Al$_2$O$_3$(0001) (α phase, clean surface), C atom (in C4H12NSi; bonded to 3 H and Si; C-Si 1.86 Å) of the adsorbed product of the step SiMe2(NMe2)2 → SiMe2(NMe2)* + NMe2*, 0.73 nm⁻² coverage by r²SCAN ΔSCF on r²SCAN+rVV10 geometries (remark: its lab check passed, but had no case like this; the product may have lower forms) => C 1s binding energy (referenced to the vacuum level of the adsorbate-free surface, calibrated to one measured line) 289.06 eV
bare Mo(110) surface, C atom (bonded to H and 2 C, and to Mo of the surface; C-C 1.44 to 1.46 Å, C-surface Mo 2.20 Å; one of 3 alike) of intact adsorbed PhSH, 0.89 nm⁻² coverage by RPBE ΔSCF on r²SCAN+rVV10 geometries (remark: its lab check passed, but had no case like this; at best metastable, as a reacted form is lower) => C 1s core-level binding energy (CLBE, Fermi-level reference, aligned to one measured peak) 284.08 eV
α-cristobalite SiO2(101) with 4.9 single silanols per nm², C atom (bonded to H, 2 C and Mg; one of 8 alike) of intact adsorbed Mg(EtCp)2, coverage 0.61 per nm² by PBEsol ΔSCF on r²SCAN+rVV10 geometries (remark: its lab check passed, but had no case like this) => C 1s binding energy (referenced to the vacuum level of the adsorbate-free surface, calibrated to one measured line) 288.79 eV
Si(100)-(2×1), with one H on each dimer atom, C atom (in C7H7O; bonded to 3 C) of reacted benzaldehyde (turned into C7H7O (with H from the slab, on Si)), coverage 0.85 per nm² by HSE06 ΔSCF on r²SCAN+rVV10 geometries (remark: its lab check passed, but had no case like this; other products may be lower) => C 1s binding energy (referenced to the vacuum level of the adsorbate-free surface, calibrated to one measured line) 289.38 eV
hydroxylated monoclinic HfO$_2$ (-111) facet with 2.3 terminal OH and 2.3 μ-OH groups per nm², C atom (bonded to H and 2 O) of intact adsorbed HCOOH, 0.76 nm⁻² coverage by PBEsol ΔSCF on r²SCAN+rVV10 geometries (remark: its lab check passed, but had no case like this; at best metastable, as a reacted form is lower; less sure, as electrons probably drifted into a level that the hole pulls down) => C 1s binding energy (referenced to the vacuum level of the adsorbate-free surface, calibrated to one measured line) 294.16 eV
bare Ru(0001) surface, C atom (bonded to 3 H and N; one of 6 alike) of intact adsorbed HfCp(NMe2)3, 0.99 nm⁻² coverage by r²SCAN ΔSCF on r²SCAN+rVV10 geometries (remark: its lab check passed, but had no case like this) => C 1s core-level binding energy (CLBE, Fermi-level reference, aligned to one measured peak) 285.61 eV
gaseous methoxo(methyl)bis(methylcyclopentadienyl)hafnium (Hf(MeCp)2Me(OMe)), C atom (bonded to 3 C and Hf; one of 2 alike), isolated molecule by RPBE ΔSCF on r²SCAN+rVV10 geometries (remark: its lab check passed, but lacked some of these elements) => E$_B$(C 1s) (E$_{vac}$ = 0, calibrated to one experimental line) 289.88 eV, XPS chemical shift of C 1s vs. C bonded to 4 H in CH$_4$(g) -0.96 eV
(111) surface of iridium with 25% of its fcc hollows occupied by oxygen in a 2×2 superstructure, C atom (in C9H15Pt; bonded to 3 H and Pt; 5.4 Å above the adsorbate-free surface's top heavy atom) of the adsorbed product of the step Pt(MeCp)Me3 → C9H15Pt* + H* (Pt(MeCp)Me3 dissociates at a C-H bond of the ring's methyl), 0.98 nm⁻² coverage by r²SCAN ΔSCF on r²SCAN+rVV10 geometries (remark: its lab check passed, but had no case like this; the product may have lower forms; a charge-transfer final state, so the main line may lie higher) => C 1s core-level binding energy (CLBE, Fermi-level reference, aligned to one measured peak) 284.12 eV